Calculated properties

## amorphous SiO2 with 4.1 OH per nm², band of the umbrella of CH3 bonded to C (mixed with the wag of CH2 bonded to C and N; 4 modes per cell) at the reacting site before the step O-H* + O-Hf(NEtMe)3* → (O)2Hf(NEtMe)2* + HNEtMe (earlier: Hf(NEtMe)4 binds at O-H and loses NEtMe as HNEtMe), 1.5 nm² cell
rev-vdW-DF2 results
remark: such values missed their lab check in r2SCAN+rVV10; one small patch, and a learned potential made the glass
harmonic vibrational frequency (intensity-weighted average): 1358 cm^-1

## H–Si(100)(2×1) with one Si–H bond per dimer atom, band of the rock of CH3 bonded to C (mixed with the C-C stretch of CH2 bonded to C and Si; wag of CH2 bonded to C and Si; the highest in wavenumber of 3 such; one mode per cell) at the reacting site after the step Si-H* + Si(nPr)Cl3 → Si-Si(nPr)Cl2* + HCl, lateral cell size 1.2 nm²
r2SCAN+rVV10 results
remark: the product may have lower forms
ν̃_harm: 1077 cm^-1

## β-Si₃N₄ in P6₃/m, (C(N)–V(N)) defect complex, charge 0, Cs symmetry, local vibrational mode: the only one, mainly a stretch of Si-C
HSE06 at r2SCAN's lattice results
ν_harm: 1221 cm^-1

## hydroxyl-covered monoclinic HfO₂(001) with 7.6 bridged OH groups per nm², band of the symmetric C-H stretch of CH3 bonded to Si (3 modes per cell) at the reacting site after the step O-H* + SiMe3(NMe2) → O-SiMe3* + HNMe2, lateral cell size 1.1 nm²
GGA-PBEsol results
remark: such values missed their lab check in r2SCAN+rVV10; the product may have lower forms
harmonic vibrational frequency (intensity-weighted average): 2942 cm^-1